First-principles data

WO3 (amorphous), reaction W-O + H2 → W-H + H-O of one molecule with one W-O bond, transition structure for scission of a representative 2.02 Å bond in a 170° W–O–W bridge, target W bound to 5 O, departing O to 2 W | r2SCAN+rVV10 (remark: a learned potential made the glass; its cells are open ones, with large voids; reducing the cations instead may be far more favourable; the attacked bond doesn't fully break) | distance from the attacked W to the leaving O 2.45 Å | distance from the attacked W to the molecule's attacking H 1.84 Å | distance from the molecule's attacking H to the transferred H 1.54 Å | distance from the leaving O to the transferred H 1.00 Å